First-principles data

compound	space group	case	measured	method	result
Sr2SnO4	P42/ncm, tetragonal	-	-	SevenNet-l3i5+D3(BJ) (machine-learned potential)	formation energy per atom -2.52 eV per atom
B-Nb2O5	-	vanadium at the Nb position, 8.33% V doping	-	HSE06	lattice parameter a 12.66 Å; unit-cell edge length b 4.872 Å; c lattice constant 5.571 Å; mean distance between the dopant and its 6 nearest neighbours 1.926 Å; relative change in mean atomic volume -1.061 %
NiAs-type IrSn	-	-	a = 3.988, c = 5.567 Å (NiAs type, 298 K)	r²SCAN	lattice parameter a 3.988 Å; c lattice constant 5.636 Å
pyrochlore La2Sn2O7	-	K(La) center, substitution level 1/8	-	vdW-DF2	net spin magnetization integrated over the cell 1.983 Bohr magnetons; largest atomic spin magnetic moment 0.183 Bohr magnetons